Calculated properties

In3AlP3Sb [Amm2] | PBE | Voigt–Reuss–Hill shear modulus: 29.99 GPa | Hill Young's modulus EH: 76.32 GPa | isotropic Poisson ratio (VRH): 0.272 | empirical Vickers hardness estimate: 4.529 GPa | longitudinal acoustic velocity (polycrystalline average): 4.632 km s⁻¹
Ti3CN2 [P-3m1] | GFN1-xTB (tight binding) | Voigt–Reuss–Hill shear modulus: 112.7 GPa | Hill Young's modulus EH: 293.0 GPa | elastic stiffness c11: 400.5 GPa | elastic stiffness c12: 168.4 GPa | elastic stiffness c13: 165.4 GPa | elastic stiffness c33: 402.3 GPa